[r2SCAN+rVV10] Ca10CuAg (I4/mmm), +2.4% biaxial strain in the (110) plane: cell volume per atom = 37.0 Å³ per atom
[DFT-r2SCAN] 8H-ZnS, +1.6% (11-20) biaxial strain: cell parameter a = 3.844 angstrom, c = 25.31 angstrom, density = 4.054 g/cm^3, average nearest-neighbor distance = 2.344 angstrom, shortest Zn nearest-neighbour distance = 2.343 angstrom, maximum first-shell bond length around zinc = 2.360 angstrom [experimental value: unstrained ZnS (8H, P63mc): a = 3.82, c = 24.96 Å; unstrained ZnS (α (hexagonal), P63mc): density 4.09 g/cm³ (theoretical density)]